With r²SCAN, we obtain for Li<sub>8</sub>ThO<sub>6</sub> (R-3, no. 148) an electron effective mass in the ab plane of 0.71 m0 and an electron effective mass along c of 0.72 m0.
With r2SCAN+rVV10, we obtain for HgFe2S2 (I4/mmm) an electron effective mass in the ab plane of 1.3 m0 and an electron effective mass along c of 28 m0.
With r2SCAN+rVV10, we obtain for C<sub>9</sub>H<sub>13</sub>N<sub>3</sub>O<sub>5</sub> (P2<sub>1</sub>, no. 4) an effective electron mass in the b direction of 5.5 m0.
Calculations on K2CN4O5 (P21/c) with r²SCAN yield an electron effective mass m<sub>e</sub>* at 22° to [101] of 3.6 m0, an effective electron mass in the b direction of 5.6 m0 and an electron effective mass m<sub>e</sub>* at 18° to [10−1] of 17 m0.
Calculations on C<sub>2</sub>H<sub>7</sub>N<sub>7</sub> (Pnma, no. 62) with r2SCAN+rVV10 yield an electron effective mass along c of 2.4 m0, an effective electron mass in the b direction of 4.0 m0 and an electron effective mass along a of 6.1 m0.
With r2SCAN+rVV10, we obtain for Na3Bi2VSe6 (C2/m) a m<sub>e</sub>* at 3° from a of 1.1 m0, an effective electron mass in the b direction of 3.2 m0 and an electron effective mass in a direction tilted 3 degrees from the perpendicular to the ab plane of 5.2 m0.
Calculations on C20H28MgNa2O26 (C2/m) with r2SCAN+rVV10 yield an electron effective mass along a of 2.2 m0 and an effective electron mass in the b direction of 38 m0.
Calculations on Al3H7S (P3m1) with r2SCAN+rVV10 yield an electron effective mass in the ab plane of 0.86 m0 and an electron effective mass along c of 25 m0.
With r2SCAN+rVV10, we obtain for HgBeTe2 (Pmc21) an effective electron mass in the b direction of 0.21 m0, an electron effective mass along c of 0.30 m0 and an electron effective mass along a of 0.50 m0.
Calculations on GdCu<sub>2</sub>O<sub>4</sub> (I4<sub>1</sub>/a, no. 88) with r²SCAN yield an electron effective mass in the ab plane of 1.3 m0 and an electron effective mass along c of 0.89 m0.
With r²SCAN, we obtain for Y3Mg2VS8 (R-3m) an electron effective mass in the ab plane of 3.9 m0 and an electron effective mass along c of 2.4 m0.
Calculations on K<sub>2</sub>Na<sub>2</sub>TeS (P4mm, no. 99) with r2SCAN+rVV10 yield an electron effective mass in the ab plane of 0.31 m0 and an electron effective mass along c of 0.26 m0.
With r²SCAN, we obtain for K5ThF9 (Cmc21) an electron effective mass along c of 0.58 m0, an electron effective mass along a of 0.63 m0 and an effective electron mass in the b direction of 0.63 m0.
With r2SCAN+rVV10, we obtain for BiInSnBr<sub>6</sub> (P-31c, no. 163) an electron effective mass in the ab plane of 0.55 m0 and an electron effective mass along c of 0.58 m0.
With r²SCAN, we obtain for Na<sub>2</sub>Lu<sub>3</sub>(TeO<sub>3</sub>)<sub>4</sub>I<sub>3</sub> (P2/c, no. 13) an electron effective mass in a direction tilted 7 degrees from the perpendicular to the ab plane of 0.89 m0, a m<sub>e</sub>* at 7° from a of 1.4 m0 and an effective electron mass in the b direction of 6.3 m0.
With r2SCAN+rVV10, we obtain for Rb<sub>3</sub>Na<sub>3</sub>CaBr<sub>8</sub> (R-3m, no. 166) an electron effective mass in the ab plane of 0.39 m0 and an electron effective mass along c of 0.37 m0.